* Ga<sub>2</sub>Se<sub>3</sub>S<sub>2</sub> (Cm): PET-MAD-S 1.6 (machine-learned potential) (remark: doubtful: the cell and its end members may not have kept one structure) ΔH<sub>mix</sub> relative to Ga<sub>2</sub>Se<sub>5</sub> (I4/m) and Ga<sub>2</sub>S<sub>5</sub> (I4/m) -36.43 meV/atom
* Ga<sub>2</sub>Se<sub>2</sub>S<sub>3</sub> (Cm): DFT-PBEsol (remark: doubtful: the cell and its end members may not have kept one structure) ΔH<sub>mix</sub> relative to Ga<sub>2</sub>Se<sub>5</sub> (I4/m) and Ga<sub>2</sub>S<sub>5</sub> (I4/m) -43.88 meV/atom